Computed values

Within DFT (r2SCAN), a neutral Ni monovacancy (V_{Ni}) in AlNi3 (Pm-3m) (Ni chemical potential set to that of the pure element) (remark: not checked against measurements; run without spin, though r2SCAN would give the crystal moments) is found to have a ΔE_f of 1.69 eV.